La2Rh2In in P4/mbm, no. 127, r2SCAN-relaxed structure by PBEsol + Boltzmann transport with a constant mean free path (remark: not checked against measurements) => orbital MR (B ⊥ I, Bλ = 100 T nm, three-axis average) 2.9 %, orbital MR (B ⊥ I, Bλ = 1000 T nm, three-axis average) 78 %, longitudinal Lorentz-force magnetoresistance Δρ/ρ0 (three-axis mean, B × mean free path = 100 T nm) 1.0 %, longitudinal Lorentz-force magnetoresistance Δρ/ρ0 (three-axis mean, B × mean free path = 1000 T nm) 16 %